First-principles data

[DFT-r2SCAN] (11-20) MnNaCs2H6 surface (P-3m1), 6.2 Å thin film: total magnetic moment per atom = 0.20 Bohr magnetons per atom
[DFT-r2SCAN] FeGe2, (100) film, about 9 Å thick, with Pb for the outermost Ge: total magnetic moment per atom = 0.68 Bohr magnetons per atom
[DFT-r2SCAN] (11-20) RuPbTeO6 surface (P312), 5.3 Å thin film: total magnetic moment per atom = 0.00 Bohr magnetons per atom
[DFT-PBEsol] MoWTa4, (110) slab, roughly 9 Å in thickness, outermost W sites occupied by Cr: total magnetic moment per atom = 0.02 Bohr magnetons per atom